Calculations on the reaction Si2H6(g) → SiH3* + SiH3* (dissociative adsorption; SiH3 goes to the Si atom and SiH3 to the Ge atom) at the two atoms of one dimer (bare Si and bare Ge) on otherwise H-covered Si(001) with a (2×1) reconstruction (2.36 nm² surface cell) with rev-vdW-DF2//r2SCAN+rVV10 (remark: r2SCAN+rVV10 missed its lab check on barriers) yield an E_a from the adsorbed state of 0.70 eV, a transition state energy with respect to the isolated reactants of 0.18 eV, a reverse barrier height E_b,rev of 2.35 eV and a maximum uphill energy along the reaction pathway, from any state to any later one of 0.70 eV.
Calculations on an O atom (bonded to 2 In and 1 Ga; 3.81 Å from the defect) at an O vacancy holding one H (charge -1; as H on metal; the missing O was bonded to 1 In, 1 Ga and 1 Zn; nearest metals In at 1.5 Å, Ga at 1.7 Å, Zn at 1.9 Å, Zn at 3.4 Å and Zn at 3.4 Å) in low-density a-InGaZnO₄ (ρ = 5.24 g/cm³) with DFT (r2SCAN) (remark: such values missed their lab check; a learned potential made the glass; metals trap two of the electrons, and in HSE06 such forms are almost never as stable as charge +1) yield a ¹⁷O NMR quadrupolar coupling parameter C_Q of 5.37 MHz and an electric field gradient asymmetry parameter of 0.66.
Calculations on the fluorine-hydrogen pair (F_O–Hᵢ) in HfZrO₄ (No. 7) (polar orthorhombic phase, Hf and Zr in alternate (001) planes, charge -1, spin 1/2, on the O site with 1 Hf and 2 Zr at a mean 2.11 Å, about C1 symmetry, nucleus: Hf with 7 O at 2.04 to 2.25 Å, 3.45 Å from the atom with the most spin) with DD-PBE0 on HSE06 geometries (remark: hardly checked against measurements for such a metal; this charge is never the stable one; the isotropic part lacks core polarization) yield a Hf-177 isotropic HFCC of 17.5 MHz and an axial part (A∥ − A_iso)/2 of the ¹⁷⁷Hf hyperfine tensor of -0.29 MHz.
Calculations on gaseous RuCpCl(CO) (name: carbonylchloro(cyclopentadienyl)ruthenium) with ωB97X-D3(BJ) yield a shortest center-to-ligand Ru-C distance of 1.897 Å, a center-to-ligand d_max(Ru–C) of 2.206 Å, a r(Ru-Cl) of 2.275 Å, an angle C-Ru-Cl of 98 deg, a C–Ru–Ct angle (Ct = cyclopentadienyl centroid) of 127 deg and a Cl–Ru–Ct angle (Ct = cyclopentadienyl centroid) of 135 deg.
Calculations on Si₃Ge:N (P-4m2, [N] = 7.5×10²⁰ cm⁻³, 6.25% of Ge sites) (ordered alloy, periodic array of neutral dopants, at the undoped r2SCAN lattice, site symmetry m, no spin-orbit coupling) with LAK on r2SCAN geometries (remark: not checked against measurements; another form is close in energy, and other methods may prefer it) yield a total moment μ_tot per dopant of 1 Bohr magnetons, a site-projected magnetic moment of N of 0.06 Bohr magnetons and a magnetic moment on the nearest neighbors of N of 0.26 Bohr magnetons.
With rev-vdW-DF2, we obtain for Al/Ni-terminated NiAl(110) with B in a subsurface interstitial position (1.4 B/nm², most stable site at depth ≤ 2.15 Å) a lowest of the three B normal-mode frequencies in a rigid host of 479 1/cm, a middle of three vibrational eigenfrequencies with only the B atom free to move of 530 1/cm and a B local vibrational mode (LVM) frequency, highest of three, host frozen of 595 1/cm.
Calculations on the etch step (*O)3Si(CF3) + H2O(g) → (*O)3Si(OH) + CHF3(g) (H2O replacing CF3) on (101)-oriented α-cristobalite SiO₂ with 4.9 single surface silanol groups per square nanometer (1.63 nm² surface cell) with r2SCAN+rVV10 yield a vibrational zero-point correction to ΔE‡ with respect to the pre-reaction adsorption complex of -0.08 eV, a change in zero-point energy from the separated reactants to the transition state of 0.00 eV, a ZPE correction to E_ads (before reaction) of 0.09 eV and a zero-point correction ΔE_ZPE to the energy of reaction from isolated reactants to isolated products of 0.12 eV.
With LC-ωPBE-D3(BJ)/SMD//B3LYP-D4 with no outer waters, we obtain for the aqueous conversion of [WO(OH)4(H2O)]⁻ (distorted octahedral, doublet) to [WO(OH)4]⁻ (square pyramidal, doublet) (balanced by liquid water) (remark: not checked against measurements) a ΔG° at 25 °C of -19.0 kJ/mol.
Calculations on the gas-phase abstraction SiH3CH3 + OH → SiH3CH2 + H2O with transition-state theory with Eckart tunneling on ωB97M-V//ωB97X-D3(BJ) yield a log10(k_∞/cm³ molecule⁻¹ s⁻¹) at 100 °C of -12.5, a log10(k_∞/cm³ molecule⁻¹ s⁻¹) at 200 °C of -12.3, a log10(k_∞/cm³ molecule⁻¹ s⁻¹) at 300 °C of -12.1 and a log10(k_∞/cm³ molecule⁻¹ s⁻¹) at 400 °C of -12.0.
Calculations on conversion of the ring species cyclo[C(CH₂CH₃)(O)CHCCHCH]* to cyclo[C(CH₂CH₃)(O)CCCHCH]* with release of H* onto Rh(211) with optB88-vdW//rev-vdW-DF2 (remark: not checked against measurements) yield a reaction energy with each species adsorbed separately of -0.14 eV.
With r2SCAN+rVV10, we obtain for one nickel atom on free-standing graphene with a six-atom hole (one ring) whose 6 rim atoms each carry one hydrogen atom (activated state for permeation through the membrane) an energy cost of deforming the sheet of 1.02 eV.
Calculations on the reaction Zn* + F* + HCl(g) → ZnCl* + HF(g) at a top Zn atom (originally bonded to 4 F and 1 O) on fluorinated wurtzite ZnO(101̄0) with 11.9 F/nm² (1.34 nm² surface cell) with RPBE//r2SCAN+rVV10 (remark: not checked against measurements; the surface is metastable, as it has a lower form) yield a reaction energy of the ligand's uptake of -0.37 eV.
With HSE06-D3(BJ)//r2SCAN+rVV10, we obtain for the etch step (*N)2(*NH)SiF + HF(g) → (*N)(*NH)SiF2 + *NH (HF breaking the Si-N back bond (to *N), with a neighbouring group of the surface as the proton's relay) on NH₂/NH-terminated β-Si₃N₄(0001) (6.0 and 6.0 nm⁻², respectively) (1.50 nm² surface cell) (remark: r2SCAN+rVV10 missed its lab check on barriers) an E_a from the adsorbed state of 2.31 eV, a TS energy relative to separated reactants of 1.59 eV and a transition-state energy relative to the final state, E_TS − E_FS of 1.40 eV.
With optB88-vdW//rev-vdW-DF2, we obtain for the reaction Ru(C2H5)(Cp)* → Ru(C2H5)* + (Cp)* on Ru(0001) (remark: this method puts whole depositions too far uphill) a reaction energy with each species adsorbed separately of -0.60 eV.
With r2SCAN+rVV10, we obtain for a C atom (in C4H10Al; bonded to 3 H and C; one of 2 alike) of the adsorbed product of the step O-H* + AlEt3 → O-AlEt2* + C2H6 on hydroxylated monoclinic HfO2(-111), with 2.3 terminal OH and 2.3 bridging OH per nm² (coverage 0.76 per nm²) (remark: the product may have lower forms) a minimum bond distance r_min(C–H) of 1.09 Å, a C-H bond length (max) of 1.10 Å, a bond distance R(C–C) of 1.54 Å and a vertical offset Δz from the highest non-H atom of the pre-adsorption surface of 2.0 Å.
Calculations on the etch step (*Si)3SiH + H2O(g) + H2O(g) → (*Si)3Si(OH) + H2(g) + H2O(g) (H2O replacing H, with a second H2O as the proton's relay) on Si(111) terminated with one H per outermost Si atom (1.15 nm² surface cell) with HSE06-D3(BJ)//r2SCAN+rVV10 (remark: r2SCAN+rVV10 missed its lab check on barriers) yield an E_a from the adsorbed state of 1.26 eV, a TS energy relative to separated reactants of 0.80 eV, an E_a,rev (from the adsorbed products) of 1.61 eV and an overall activation barrier including product desorption (maximum energy increase from any state to a subsequent one) of 1.26 eV.